Computed values

Task: estimate the WC result for the (010) surface of Ag2Te3S in Cc (12.0 Å film) (remark: doubtful: it includes the strain energy of another functional's geometry).
Answer: specific surface energy 0.4 J m-2

Q: What does HSE06 give for 6H-Ta<sub>2</sub>Ba<sub>4</sub>O<sub>9</sub> in P6<sub>3</sub>/m, hexagonal?
A: The theoretical widest band gap in the vicinity of the Fermi level is 5.647 eV and the theoretical highest occupied to lowest unoccupied eigenvalue gap is 5.647 eV.

Task: estimate the HSE06 result for RbLiMoO4 in P63.
Answer: E<sub>f</sub> -2.2 eV per atom

Task: estimate the PBEsol result for tetragonal Mg<sub>2</sub>BaGe<sub>2</sub> in I4/mmm, tetragonal.
Answer: electronic DOS in a window of about ±0.2 eV centered on the Fermi energy 0.376 states/eV per atom

Task: estimate the PBEsol result for a neutral Sn monovacancy (VSn) in orthorhombic SnZrS<sub>3</sub>Se in Imm2, orthorhombic (vs. pure elements, 24 atoms/cell).
Answer: formation energy E<sub>f</sub> 2.7 eV

Task: estimate the optB86b-vdW result for a neutral In-on-Bi antisite (InBi) (site 1 of 2) in hexagonal BiInNi<sub>2</sub> in P-6m2, hexagonal (vs. pure elements, 36 atoms/cell) (remark: doubtful: it includes the strain energy of another functional's geometry).
Answer: formation energy E<sub>f</sub> -0.4 eV

Task: estimate the rMS-RPBEl result for Co replacing Ni (CoNi) in B20 NiSi in P2<sub>1</sub>3, cubic (sublattice concentration 1/16) (remark: doubtful: it includes the strain energy of another functional's geometry).
Answer: ΔE<sub>sub</sub> -0.5 eV

Task: estimate the MS-B86bl result for the neutral Xe interstitial (Xe<sub>i</sub>) in trigonal Au<sub>2</sub>NiSb<sub>6</sub> in P-31m, trigonal (vs. pure elements, 27 atoms/cell) (remark: doubtful: it includes the strain energy of another functional's geometry).
Answer: formation energy E<sub>f</sub> 3.9 eV

Task: estimate the HSE06 result for the (110) face of tetragonal In<sub>4</sub>AgLa<sub>5</sub> in P4/mmm, tetragonal (10.4 Å thick film).
Answer: electronic DOS in a window of about ±0.2 eV centered on the Fermi energy 0.654 states/eV per atom

Q: What does r2SCAN+SOC give for Si substituting for Sb in La2YSb2 in P4/mbm (1 in 16)?
A: The electronic DOS in a window of about ±0.4 eV centered on the Fermi energy is 0.799 states/eV per atom.

Q: What does r2SCAN+rVV10+SOC give for a neutral Si-on-Hg antisite (SiHg) in tetragonal HgTl<sub>2</sub>SiSe<sub>4</sub> in I-42m, tetragonal (vs. pure elements, 32 atoms/cell) (remark: doubtful: it includes the strain energy of another functional's geometry)?
A: The formation energy E<sub>f</sub> is 1.0 eV.

Q: What does PBEsol+DMFT give for TiS2 in P42/mnm?
A: The max. long-lived d moment (PM state) is 0.030 μ_B and the maximum short-time (τ = 0) d-shell moment is 1.462 μ_B.

Q: What does PBEsol give for the neutral O interstitial (O<sub>i</sub>) in orthorhombic Zn<sub>2</sub>MgS<sub>3</sub> in Cmc2<sub>1</sub>, orthorhombic (vs. pure elements, 48 atoms/cell)?
A: The formation energy E<sub>f</sub> is -0.8 eV.

Q: What does LDA give for the (100) surface of Al5P2Sb3 in I-4m2 (8.3 Å film)?
A: The ionisation energy is 5.0 eV.

Q: What does r2SCAN give for the (010) surface of Ag2HgSiSe3Te in Cm (4.2 Å film)?
A: The ionisation energy is 5.5 eV.

Task: estimate the HSE06 result for tetragonal Mo<sub>5</sub>VTa<sub>6</sub>C<sub>2</sub>N<sub>6</sub> in P4mm, tetragonal (pair arrangement: intermediate).
Answer: electronic DOS in a window of about ±0.4 eV centered on the Fermi energy 0.357 states/eV per atom

Task: estimate the r2SCAN result for the (10-11) face of rhombohedral Au<sub>3</sub>Y<sub>2</sub>Ca<sub>2</sub> in R-3m, rhombohedral (8.5 Å thick film).
Answer: electronic DOS in a window of about ±0.2 eV centered on the Fermi energy 0.664 states/eV per atom

Q: What does r2SCAN give for monoclinic HfY<sub>2</sub>CaP<sub>4</sub> in P2/m, monoclinic?
A: The cell volume per atom is 22 A^3/atom.

Q: What does HSE06 give for Ni replacing vanadium (Ni<sub>V</sub>) (site 1 of 2) in rhombohedral GaCrV<sub>2</sub>O<sub>6</sub> in R3, rhombohedral (sublattice concentration 1/8) (remark: doubtful)?
A: The theoretical widest band gap in the vicinity of the Fermi level is 2.065 eV.

Task: estimate the PBEsol result for the (010) face of orthorhombic Sn<sub>2</sub>Al<sub>2</sub>GaRhSc<sub>3</sub> in Amm2, orthorhombic (6.0 Å thick film).
Answer: specific surface energy 1.2 J m-2

Task: estimate the PBEsol result for AuAgSb in F-43m.
Answer: E<sub>f</sub> 0.0 eV per atom

Task: estimate the SevenNet-0 (machine-learned potential) result for Ba5SrS6 in C2/m.
Answer: polycrystalline shear modulus in the Voigt-Reuss-Hill approximation 16.71 GPa, VRH-averaged elastic modulus E 42.81 GPa, largest normal-mode wavenumber at the simulation cell's Brillouin-zone center 223.6 cm-1, VRH Poisson's ratio 0.281, longitudinal sound speed in the polycrystalline material 3.655 km s⁻¹ and aggregate shear-wave velocity V<sub>S</sub> 2.017 km s⁻¹

Task: estimate the PBEsol result for the (100) face of tetragonal CuEuOSe in P4/nmm, tetragonal (7.8 Å thick film).
Answer: specific surface energy 0.7 J m-2

Task: estimate the rev-vdW-DF2 result for a nanosheet of monoclinic TiBr<sub>2</sub> in C2/m, monoclinic (thickness 1 layer).
Answer: electron affinity (EA) 4.3 eV